Simulation summary

Ni5 Pd3 (Pm)
functional: DFT (LDA)
total magnetic moment per atom: 0.53 μB/atom